Computed values

## orthorhombic tantalum sulfide (Ta2S) in Pbcm, no. 57
HSE06 results
calculated band gap including spin-orbit coupling: 0.00 eV

## cubic intermetallic Cu4ZnSn in F-43m, no. 216
r²SCAN results
calculated band gap including spin-orbit coupling: 0.00 eV

## tetragonal intermetallic Ba2GaBi4 in I4/mmm, no. 139
r²SCAN+rVV10 results
calculated band gap including spin-orbit coupling: 0.00 eV

## orthorhombic intermetallic PdPt6Ag in Amm2, no. 38
r²SCAN results
calculated band gap including spin-orbit coupling: 0.00 eV

## trigonal intermetallic Ta2Ru in P-3m1, no. 164
r²SCAN results
calculated band gap including spin-orbit coupling: 0.00 eV

## tetragonal intermetallic Zr4Rh3Ir in I4/mmm, no. 139
r²SCAN results
calculated band gap including spin-orbit coupling: 0.00 eV

## LiCeIrH6 in F-43m
r²SCAN results
calculated band gap including spin-orbit coupling: 0.00 eV

## Ba5Bi5Sb2 in C2/m
r²SCAN+rVV10 results
calculated band gap including spin-orbit coupling: 0.00 eV